DFT results

At the r2SCAN+rVV10 level, the YZn(110) [Pm3̄m]/GaN(112̄0) [P6₃mc] interface shows a shortest distance across of 2.13 Å and an interface dipole of -0.928 eV.
According to r2SCAN+rVV10, the NbP(103) [I4₁md]/CaF₂(111) [Fm3̄m] interface has a shortest distance across of 2.10 Å and an interface dipole of 1.26 eV.
At the r2SCAN+rVV10 level, the Ag(100) [Fm3̄m]/MnO₂(100) [P4₂/mnm] interface shows a shortest distance across of 2.20 Å and an interface dipole of -2.97 eV.
At the r2SCAN+rVV10 level, the ScPt₃(110) [Pm3̄m]/GeSe(001) [Pnma] interface shows a shortest distance across of 2.44 Å and an interface dipole of 0.879 eV.
At the r2SCAN+rVV10 level, R-3m Sr2NBr(10-14) on P3221 SiO2(10-10) shows a shortest distance across of 1.57 Å.
At the r2SCAN+rVV10 level, the NbSi₂(0001) [P6₂22]/Ge(100) [Fd3̄m] interface, coincidence cell 3 shows a shortest distance across of 2.39 Å and an interface dipole of -0.614 eV.
At the r2SCAN+rVV10 level, the NiS(112̄0) [R3m]/K₂Te(111) [Fm3̄m] interface shows a shortest distance across of 3.12 Å and an interface dipole of 2.04 eV.
According to r2SCAN+rVV10, the Ti₂C(111) [Fd3̄m]/AlN(0001)A [P6₃mc] interface has a shortest distance across of 1.93 Å and an interface dipole of -0.581 eV.
At the r2SCAN+rVV10 level, the TiIr₃(100) [Pm3̄m]/SrTiO₃(100) [Pm3̄m] interface shows a shortest distance across of 2.03 Å and an interface dipole of 0.831 eV.
According to r2SCAN+rVV10, the PtSb(101̄0) [P6₃/mmc]/HfO₂(101̄) [P2₁/c] interface has a shortest distance across of 1.98 Å and an interface dipole of -0.000575 eV.
According to r2SCAN+rVV10, Fm-3m Ag(111) on R-3m LiCoO2(0001) has a shortest distance across of 2.81 Å and an interface dipole of 2.32 eV.
At the r2SCAN+rVV10 level, the Nb₃Pt(100) [Pm3̄n]/AlN(112̄0) [P6₃mc] interface shows a shortest distance across of 2.01 Å and an interface dipole of -0.103 eV.
At the r2SCAN+rVV10 level, Pm-3m TbHg(100) on Fm-3m SrO(100), fit 2 shows a shortest distance across of 2.08 Å and an interface dipole of 2.71 eV.
At the r2SCAN+rVV10 level, Fm-3m Ir(100) on I41/a BaWO4(112), fit 4 shows a shortest distance across of 2.04 Å and an interface dipole of 1.29 eV.
According to r2SCAN+rVV10, Fm-3m ScS(100) on R3m GeTe(11-20) has a shortest distance across of 2.86 Å and an interface dipole of -1.64 eV.
According to r2SCAN+rVV10, the CrB(111) [Cmcm]/AlGaN₂(010) [Pmc2₁] [wurtzite (10-10)] interface has a shortest distance across of 1.58 Å and an interface dipole of 0.846 eV.
According to r2SCAN+rVV10, the PrCd(100) [Pm3̄m]/NaCl(100) [Fm3̄m] interface has a shortest distance across of 2.95 Å and an interface dipole of 1.27 eV.
At the r2SCAN+rVV10 level, the Al(100) [Fm3̄m]/AgLaOS(102) [P4/nmm] interface shows a shortest distance across of 1.79 Å and an interface dipole of 0.883 eV.
According to r2SCAN+rVV10, the CuSe₂(010) [Pnnm]/InF₃(011̄2) [R3̄c] interface has a shortest distance across of 1.97 Å and an interface dipole of -0.222 eV.
According to r2SCAN+rVV10, Fm-3m Pt(111) on R-3m BaTiF6(11-20) has a shortest distance across of 2.56 Å and an interface dipole of 0.374 eV.
At the r2SCAN+rVV10 level, the TiO(201̄) [C2/m]/SrTiO₃(100) [Pm3̄m] interface shows a shortest distance across of 1.95 Å and an interface dipole of -1.06 eV.
At the r2SCAN+rVV10 level, the VRh₃(110) [Pm3̄m]/LaAlO₃(112̄0) [R3̄c] interface shows a shortest distance across of 1.80 Å and an interface dipole of 0.494 eV.
According to r2SCAN+rVV10, the Co₂FeAl(111) [Fm3̄m]/MgO(100) [Fm3̄m] interface, coincidence cell 2 has a shortest distance across of 1.98 Å and an interface dipole of 1.55 eV.
According to r2SCAN+rVV10, the MgTa₂O₆(101) [P4₂/mnm]/SiO₂(101̄0) [P3₂21] interface has a shortest distance across of 1.60 Å.
At the r2SCAN+rVV10 level, the Cu(100) [Fm3̄m]/CuAlO₂(011̄2) [R3̄m] interface shows a shortest distance across of 2.07 Å and an interface dipole of 0.473 eV.
At the r2SCAN+rVV10 level, the TiAl₃(101) [I4/mmm]/LiNbO₂(0001) [P6₃/mmc] interface shows a shortest distance across of 2.80 Å and an interface dipole of 2.90 eV.
At the r2SCAN+rVV10 level, the Mg₂Si(110) [Fm3̄m]/C(110) [Fd3̄m] interface, coincidence cell 3 shows a shortest distance across of 1.99 Å.
At the r2SCAN+rVV10 level, the ZnS(110) [F4̄3m]/V₂MoO₈(010) [Cmm2] interface shows a shortest distance across of 1.96 Å and an interface dipole of -0.602 eV.
At the r2SCAN+rVV10 level, the NiS(112̄0) [R3m]/Li₂Te(110) [Fm3̄m] interface, coincidence cell 2 shows a shortest distance across of 2.36 Å and an interface dipole of 1.36 eV.
According to r2SCAN+rVV10, Pnnm CuSe2(010) on Fm-3m BaF2(111) has a shortest distance across of 3.00 Å and an interface dipole of 0.312 eV.
According to r2SCAN+rVV10, P4/mmm MnAl(001) on Fm-3m CaS(100), fit 2 has a shortest distance across of 2.56 Å and an interface dipole of 1.38 eV.
According to r2SCAN+rVV10, the Mo(110) [Im3̄m]/MgAl₂O₄(110) [Fd3̄m] interface has a shortest distance across of 2.18 Å and an interface dipole of 0.700 eV.